## Bi-II
r²SCAN+rVV10 results
abs. cross section per particle volume (small sphere in water, 400–700 nm): 11 μm²/μm³
abs. cross section per particle volume (small sphere in water, 700–1350 nm): 2.5 μm²/μm³

## Tm2Mo2C3 (C2/m)
r2SCAN results
abs. cross section per particle volume (small sphere in water, 400–700 nm): 14 μm²/μm³
abs. cross section per particle volume (small sphere in water, 700–1350 nm): 6.1 μm²/μm³

## Sr3Mg3Zn8 (Immm)
r2SCAN results
abs. cross section per particle volume (small sphere in water, 400–700 nm): 19 μm²/μm³
abs. cross section per particle volume (small sphere in water, 700–1350 nm): 3.2 μm²/μm³

## Mg5In2Ga2 (Cmce)
r2SCAN results
abs. cross section per particle volume (small sphere in water, 400–700 nm): 8.6 μm²/μm³
abs. cross section per particle volume (small sphere in water, 700–1350 nm): 2.1 μm²/μm³

## Ta3NbPt (P2_1/m)
r2SCAN results
abs. cross section per particle volume (small sphere in water, 400–700 nm): 13 μm²/μm³
abs. cross section per particle volume (small sphere in water, 700–1350 nm): 3.7 μm²/μm³

## Mg3Zn2As4 (C2/m)
r2SCAN results
abs. cross section per particle volume (small sphere in water, 400–700 nm): 4.1 μm²/μm³
abs. cross section per particle volume (small sphere in water, 700–1350 nm): 1.9 μm²/μm³

## Sr2Pt4Ga3Bi (P-4m2)
r2SCAN results
abs. cross section per particle volume (small sphere in water, 400–700 nm): 27 μm²/μm³
abs. cross section per particle volume (small sphere in water, 700–1350 nm): 4.5 μm²/μm³

## TaP (I4_1md)
r2SCAN results
abs. cross section per particle volume (small sphere in water, 400–700 nm): 10 μm²/μm³
abs. cross section per particle volume (small sphere in water, 700–1350 nm): 4.2 μm²/μm³

## LiBa2AlGe2 (Ibam)
r2SCAN results
abs. cross section per particle volume (small sphere in water, 400–700 nm): 11 μm²/μm³
abs. cross section per particle volume (small sphere in water, 700–1350 nm): 2.5 μm²/μm³

## Sr2Pd3Bi4 (Fmmm)
r²SCAN+rVV10 results
abs. cross section per particle volume (small sphere in water, 400–700 nm): 17 μm²/μm³
abs. cross section per particle volume (small sphere in water, 700–1350 nm): 6.1 μm²/μm³

## Ti5Rh6Pd (Immm)
r2SCAN results
abs. cross section per particle volume (small sphere in water, 400–700 nm): 8.0 μm²/μm³
abs. cross section per particle volume (small sphere in water, 700–1350 nm): 3.7 μm²/μm³

## Sc4PtGaO (Cmcm)
r2SCAN results
abs. cross section per particle volume (small sphere in water, 400–700 nm): 18 μm²/μm³
abs. cross section per particle volume (small sphere in water, 700–1350 nm): 5.4 μm²/μm³

## Y12Cu6Sn (Im-3)
r2SCAN results
abs. cross section per particle volume (small sphere in water, 400–700 nm): 22 μm²/μm³
abs. cross section per particle volume (small sphere in water, 700–1350 nm): 5.9 μm²/μm³

## Y3NiIr2Al3 (P-62m)
r2SCAN results
abs. cross section per particle volume (small sphere in water, 400–700 nm): 13 μm²/μm³
abs. cross section per particle volume (small sphere in water, 700–1350 nm): 4.9 μm²/μm³

## Ti2AgN (Pmmn)
r2SCAN results
abs. cross section per particle volume (small sphere in water, 400–700 nm): 17 μm²/μm³
abs. cross section per particle volume (small sphere in water, 700–1350 nm): 4.5 μm²/μm³

## V3S4 (C2/m)
r2SCAN results
abs. cross section per particle volume (small sphere in water, 400–700 nm): 11 μm²/μm³
abs. cross section per particle volume (small sphere in water, 700–1350 nm): 4.6 μm²/μm³

## Zr8Bi (I4/mmm)
r2SCAN results
abs. cross section per particle volume (small sphere in water, 400–700 nm): 14 μm²/μm³
abs. cross section per particle volume (small sphere in water, 700–1350 nm): 4.4 μm²/μm³

## LaNi2Si2 (P4/nmm)
r2SCAN results
abs. cross section per particle volume (small sphere in water, 400–700 nm): 19 μm²/μm³
abs. cross section per particle volume (small sphere in water, 700–1350 nm): 8.1 μm²/μm³

## CoRh2Ir (I-4m2)
r2SCAN results
abs. cross section per particle volume (small sphere in water, 400–700 nm): 7.0 μm²/μm³
abs. cross section per particle volume (small sphere in water, 700–1350 nm): 2.0 μm²/μm³

## Sc2PdCu (Fm-3m)
r2SCAN results
abs. cross section per particle volume (small sphere in water, 400–700 nm): 29 μm²/μm³
abs. cross section per particle volume (small sphere in water, 700–1350 nm): 7.6 μm²/μm³

## La3Au2Al7 (R-3m)
r2SCAN results
abs. cross section per particle volume (small sphere in water, 400–700 nm): 12 μm²/μm³
abs. cross section per particle volume (small sphere in water, 700–1350 nm): 3.7 μm²/μm³

## YAu2Si2 (I4/mmm)
r2SCAN results
abs. cross section per particle volume (small sphere in water, 400–700 nm): 13 μm²/μm³
abs. cross section per particle volume (small sphere in water, 700–1350 nm): 6.2 μm²/μm³

## PdPt6Ge (Fmmm)
r2SCAN results
abs. cross section per particle volume (small sphere in water, 400–700 nm): 14 μm²/μm³
abs. cross section per particle volume (small sphere in water, 700–1350 nm): 2.7 μm²/μm³

## Zr3Ga5 (Cmcm)
r2SCAN results
abs. cross section per particle volume (small sphere in water, 400–700 nm): 11 μm²/μm³
abs. cross section per particle volume (small sphere in water, 700–1350 nm): 4.9 μm²/μm³